Simulation summary

B2GP-PLYP-D3(BJ)//ωB97X-D3(BJ) predicts that the gas-phase dissociative ionization e⁻ + InCl(NMe2)2 → InCl(NMe2)⁺ (as loosely held pieces) + NMe2 + 2 e⁻ (remark: not checked against measurements) has a thermodynamic energy threshold E_thr at 0 K of 7.48 eV.
transition-state theory on rev-vdW-DF2//r2SCAN+rVV10 gives the reaction Hf(NMe2)4 → Hf(NMe2)3* + NMe2* (Hf(NMe2)4 = tetrakis(dimethylamido)hafnium) at a full inhibitor layer of butylamine (bound by BuNH2 → C4H10N* + ½ H2; 6.1 per nm²), less one molecule per cell, on bare W(110) (1.48 nm² cell, gas at 10 Pa) (remark: not checked against measurements; from a constrained structure, not a true saddle; with estimated vibrations) a log10 of the forward rate constant from the adsorbed state (s⁻¹) at 250 °C of -56.6.
rev-vdW-DF2//r2SCAN+rVV10 predicts that the reaction MoCl5 → MoCl4* + Cl* at a full inhibitor layer of acetic acid (bound by AcOH + OH* → C2H3O2* + H2O; 5.4 per nm²) on amorphous Al2O3 with 7.2 OH per 100 Å² of surface (1.11 nm² cell) (remark: not checked against measurements; from a constrained structure, not a true saddle; one patch of a glass that a learned potential made; the reference layer relaxed to a lower form; the slab has a lower form) has an ETS − E(separated reactants) of 2.94 eV, an ETS − EIS, with the adsorbed state as initial state (IS) of 3.88 eV and an increase in TS energy caused by the inhibitor, relative to the uninhibited surface, each at its best site of 4.35 eV.
PBE0-D3(BJ)//ωB97X-D3(BJ) predicts that O⁺ fragment ion production via e⁻ + AsO2(OH) → AsO(OH) + O⁺ + 2e⁻ in the gas phase (remark: not checked against measurements) has a thermodynamic energy threshold E_thr at 0 K of 16.64 eV.
rev-vdW-DF2 gives CH3C(CH2)CH3* → CH3C(CH)CH3* + H* on Rh(111) (remark: not checked against measurements) a surface reaction energy ΔE, each adsorbate in its own cell of -0.15 eV.
LAK on r2SCAN geometries predicts that a Zn atom (bonded to 3 O; to 4 O without the defect; 3.93 Å from the defect) at interstitial H (charge -1; as a hydroxyl; nearest metals Zn at 2.4 Å, In at 2.4 Å, In at 2.8 Å, Zn at 3.0 Å and In at 3.0 Å) in a-In-Zn-O (cation ratio In:Zn = 1:2) (remark: such values missed their lab check; a learned potential made the glass; it may ionize in a larger cell; metals trap two of the electrons, and in HSE06 such forms are almost never as stable as charge +1) has a ⁶⁷Zn NMR quadrupolar coupling parameter C_Q of 9.9 MHz.
r2SCAN gives an In atom (bonded to 6 O; 2.84 Å from the defect) at interstitial H (charge -1; as a hydroxyl; nearest metals Zn at 2.3 Å, Zn at 2.5 Å, In at 2.5 Å, In at 2.8 Å and Ga at 3.0 Å) in a-InGaZnO (In:Ga:Zn = 3:1:1) (remark: such values missed their lab check, which had only other elements; a learned potential made the glass; metals trap two of the electrons, and in HSE06 such forms are almost never as stable as charge +1; includes a lasting rearrangement of the glass) a quadrupole coupling constant C_Q of ¹¹⁵In of 127 MHz and an EFG asymmetry parameter η of 0.72.
r2SCAN gives the (530) symmetrical tilt grain boundary with a Σ17 misorientation about [001] in face-centred cubic gold a distance from the center of the largest interstitial hole to the nearest nucleus of 2.25 angstrom.
harmonic transition-state theory on rev-vdW-DF2 predicts that the reaction C5H6* → C5H5* + H* on the Al-terminated RuAl(100) surface (remark: this method missed its lab check on barriers) has a log10(k1/s⁻¹), forward step, T = 200 °C of 6.0, a log10(k1/s⁻¹), forward step, T = 300 °C of 7.4, a log10(k1/s⁻¹), forward step, T = 400 °C of 8.3, a log10 kb (s⁻¹ per site, unit coverages) at 300 °C of 5.2 and a log10 of the reactive sticking coefficient at 300 °C of 0.0.
r2SCAN gives interstitial O in amorphous Ga-Zn oxide (Ga:Zn = 1:1) (charge -1, with O bonded to Zn at 1.89 Å, Ga at 1.91 Å, Zn at 2.25 Å) (remark: a learned potential made the glass) an atoms-in-molecules (AIM) charge on that oxygen atom of -0.93 e.
PBE0-D3(BJ)//ωB97X-D3(BJ) gives the unimolecular decomposition of HfF2Cl2(g) to HfF2Cl(g) and Cl(g) (remark: not checked against measurements) a 0 K bond dissociation energy of 5.21 eV.
ωB97M-V//ωB97X-D3(BJ) gives the gas-phase dissociation AcOEt → OEt + CH3CO (parent molecule: ethyl acetate) (remark: not checked against measurements; a structure keeps a stray imaginary mode) a 0 K bond dissociation energy of 4.17 eV.
rev-vdW-DF2 gives atomic boron incorporated interstitially just below the Al-terminated (110) facet of Al3Ta (1.4 B atoms/nm², most stable site 2.15 to 5 Å deep) a ν_min(B) (lowest of 3 modes, fixed host) of 540 1/cm, a wavenumber ν̃ of the second highest of three localised boron vibrations in a static lattice of 755 1/cm and a wavenumber ν̃ of the highest of three localised boron vibrations in a static lattice of 787 1/cm.
r2SCAN predicts that an H atom (of a hydroxyl; nearest O at 1.013 and 1.51 Å; its O has Ga at 1.89 Å (which has 5 O), In at 2.08 Å (5 O)) at interstitial H (charge +1; as a hydroxyl; nearest metals Ga at 2.5 Å, In at 2.6 Å, In at 2.7 Å, In at 2.9 Å and Ga at 2.9 Å) in amorphous InGaZnO4 (a-InGaZnO4) (remark: such values missed their lab check, which had only other elements; a learned potential made the glass; includes a lasting rearrangement of the glass) has a ²H quadrupole coupling C_Q (eQV_zz/h) of 0.161 MHz and an EFG asymmetry parameter η of 0.07.
r2SCAN with semicore states predicts that an In atom (bonded to 6 O at 2.10 to 2.29 Å) in amorphous In2O3 (a-In2O3) (defect-free, quenched sample 1) (remark: such values missed their lab check, which had only other elements; a learned potential made the glass; the sign means little, as η is near 1) has a quadrupole coupling constant C_Q of ¹¹⁵In of 165 MHz.
B2GP-PLYP-D3(BJ)//ωB97X-D3(BJ) gives the gas-phase dissociative ionization e⁻ + CFCl2I → CCl2I⁺ + F + 2 e⁻ (remark: this method's mean absolute error is over its lab check's limit) a thermodynamic energy threshold E_thr at 0 K of 12.04 eV.